DFT results

Within DFT-LDA, CaMgInZn3 (I4/mmm) (remark: doubtful) is found to have a density of states within about 0.4 eV of the Fermi level of 0.318 states/eV per atom. TiNb3Cu2Al6 (R3m) was studied in HSE06 hybrid DFT, where its density of states within about 0.4 eV of the Fermi level equals 0.320 states/eV per atom and its energy of mixing from Nb2CuAl3 and Ti2CuAl3 in the R-3m structure equals 9.956 meV/atom. YLu3Zr2P6 (Amm2) (-0.75% biaxial strain in the (010) plane) was studied in HSE06 hybrid DFT, where its density of states within about 0.4 eV of the Fermi level equals 0.214 states/eV per atom, its energy relative to the unstrained cell equals 2.100 meV/atom and its mean in-plane stress, positive in tension equals -2.284 GPa. Ta2AlCo5 (C222) was studied in optB86b-vdW, where its density of states within about 0.4 eV of the Fermi level equals 1.048 states/eV per atom, its spin polarisation near the Fermi level equals -24.36 % and its largest spin moment on one atom equals 0.886 μB. Mg2TiAl (F222) was studied in SCAN (remark: doubtful: the run may have ended in a false, metastable or unconverged electronic or spin state), where its density of states within about 0.4 eV of the Fermi level equals 1.121 states/eV per atom and its largest spin moment on one atom equals 0.000 μB. Within optPBE-vdW, Fe3Pt2Ni (P4/mmm) is found to have a density of states within about 0.4 eV of the Fermi level of 0.865 states/eV per atom, a spin polarisation near the Fermi level of -48.41 % and a largest spin moment on one atom of 2.850 μB. BaPtSn (P-6m2) was studied in rev-vdW-DF2, where its density of states within about 0.4 eV of the Fermi level equals 0.783 states/eV per atom. Within DFT (PBEsol), HfZr5In3N3 (Cm) is found to have a density of states within about 0.4 eV of the Fermi level of 0.402 states/eV per atom, a shear modulus (Hill average) of 86.80 GPa, a Young's modulus (Hill average) of 216.8 GPa, a Poisson's ratio (Hill average) of 0.249, a longitudinal speed of sound in a polycrystal of 5.582 km/s and a transverse speed of sound in a polycrystal of 3.227 km/s. Within r2SCAN meta-GGA, BaCaAgAuBi2 (C2/m) is found to have a density of states within about 0.4 eV of the Fermi level of 0.076 states/eV per atom. Within HSE06+D3(BJ), NbSiSe (P4/nmm) is found to have a density of states within about 0.4 eV of the Fermi level of 0.361 states/eV per atom. Hf8AlPb3 (P422) was studied in HSE06 hybrid DFT, where its density of states within about 0.4 eV of the Fermi level equals 0.388 states/eV per atom and its highest zone-centre vibration of the computed cell equals 325.2 cm⁻¹. TaFeNi2 (I4/mmm) was studied in PBEsol+SOC, where its density of states within about 0.4 eV of the Fermi level equals 0.798 states/eV per atom, its largest spin moment on one atom equals 1.764 μB and its largest orbital moment on one atom, in size equals 0.077 μB.